{"compound": "M-type YTaO4", "system": "K-on-Y substitution, 1 out of 8", "method": "r2SCAN+D3(BJ)-ATM", "substitution energy [eV]": 10.7}
{"compound": "TaW3S7Te", "space_group": "P1", "system": "neutral S vacancy (site 4 of 7), 24-atom cell, from the pure elements", "method": "PET-OMAD-S (machine-learned potential)", "remark": "doubtful: it includes the strain energy of another functional's geometry", "formation energy [eV]": 3.5}
{"compound": "half-Heusler VCoGe", "system": "neutral vanadium on the Co site, 24-atom simulation cell", "method": "evGW@r2SCAN", "theoretical gap between filled and empty levels [eV]": 0.174}
{"compound": "iridium palladium telluride (IrPd2Te6)", "space_group": "P-31m", "system": "(10-10) slab, slab thickness = 18.5 Å", "method": "r2SCAN+SOC", "work function [eV]": 4.8}
{"compound": "hafnium zirconium tantalum nitride (Hf2Zr5TaN8)", "space_group": "P1", "method": "DFT (r2SCAN)", "lattice constant a [Å]": 3.148, "lattice constant b [Å]": 6.309, "lattice constant c [Å]": 9.972}
{"compound": "LaPt", "space_group": "Fm-3m", "system": "(110) surface, 8.4 Å film", "method": "vdW-DF-cx", "work function [eV]": 3.4}
{"compound": "AlGa3PAs2Sb", "space_group": "P1", "method": "hybrid DFT (HSE06)", "remark": "doubtful", "electron effective mass [m_e]": 0.12}
{"compound": "barium tungsten oxide (Ba3W2O9)", "space_group": "R-3c", "system": "Te-on-W substitution, 1 out of 4", "method": "DFT-PBEsol", "substitution energy [eV]": 4.9}
{"compound": "Sn2S3Se", "space_group": "C2", "system": "Sb-on-S substitution (site 2 of 2), 1 out of 18", "method": "DFT (r2SCAN)", "net spin moment of the cell [μB]": 1, "largest spin moment on one atom [μB]": 0.347}
{"compound": "AcFI2", "system": "Br-on-I substitution in a sheet, 1 out of 18", "method": "r2SCAN+D4", "electron affinity [eV]": 3.1}
{"compound": "2H-NbS2", "system": "Li-on-Nb substitution, 1 out of 8", "method": "DFT (LDA)", "remark": "doubtful: it includes the strain energy of another functional's geometry", "substitution energy [eV]": 3.3}
{"compound": "aluminum indium antimonide (AlInSb2)", "space_group": "Amm2", "method": "DFT-PBEsol", "volume [Å³/atom]": 25}
{"compound": "La5SiTe4", "space_group": "I4/m", "system": "Ba-on-La substitution (next to 2 Si and 4 Te), 1 out of 20", "method": "mBEEF", "remark": "doubtful: it includes the strain energy of another functional's geometry", "substitution energy [eV]": 0.1}
{"compound": "Sc4Zr intermetallic", "space_group": "I4/m", "system": "(110) slab, slab thickness = 15.2 Å", "method": "hybrid DFT (HSE06)", "theoretical band gap [eV]": 0.0}
{"compound": "Ca2ZnGa4Al3 intermetallic", "space_group": "P-4m2", "system": "Sn-on-Zn substitution, 1 out of 4", "method": "DFT-PBEsol", "density of states within about 0.4 eV of the Fermi level [states/eV per atom]": 0.228}
{"compound": "Ba3In2As3P", "space_group": "Cm", "method": "SevenNet-0 (machine-learned potential)", "bulk modulus [GPa]": 24}
{"compound": "bismuth telluride (Bi2Te3)", "space_group": "Pnma", "system": "ultrathin sheet, 2 layers thick", "method": "TM", "ionization potential [eV]": 5.1, "lab value": "Bi2Te3 (R-3m): ionisation energy 5.3 eV (photoemission threshold)"}
{"compound": "Sr2Ga3Al intermetallic", "space_group": "P-6m2", "system": "Sn-on-Ga substitution (site 2 of 3), 1 out of 12", "method": "DFT (r2SCAN)", "lattice constant a [Å]": 4.371, "lattice constant c [Å]": 9.635, "mean distance from the doped site to its 3 nearest neighbours [Å]": 2.650, "change in volume per atom [%]": 1.320}
{"compound": "YCuSTe", "space_group": "P21/c", "method": "optB88-vdW", "remark": "doubtful: it includes the strain energy of another functional's geometry", "formation energy [eV/atom]": -1.3}
{"compound": "lead aluminum tantalum oxide (Pb2AlTaO6)", "space_group": "R-3", "system": "neutral Ta on the Pb site, 40-atom cell, μi = μi(pure element)", "method": "BLYP", "remark": "doubtful: it includes the strain energy of another functional's geometry", "formation energy [eV]": 2.5}
{"compound": "Cs2Fe2I5Br", "space_group": "Cm", "method": "DFT-PBEsol", "density [g/cm³]": 4.539, "mean distance to the nearest neighbour [Å]": 2.783, "lattice constant a [Å]": 13.06, "lattice constant b [Å]": 9.419, "lattice constant c [Å]": 6.529, "β of the conventional cell [°]": 96.04}
{"compound": "Fr3CsCuBr3", "space_group": "Amm2", "method": "DFT (r2SCAN)", "theoretical band gap [eV]": 2.5}
{"compound": "La4GeAs2", "space_group": "I-42d", "system": "Sb-on-As substitution, 1 out of 8", "method": "DFT (r2SCAN)", "substitution energy [eV]": 0.6}
{"compound": "SrCaGa2 intermetallic", "space_group": "Amm2", "system": "(010) slab, slab thickness = 6.2 Å", "method": "DFT (r2SCAN)", "remark": "doubtful: it includes the strain energy of another functional's geometry", "surface energy [J/m2]": 0.7}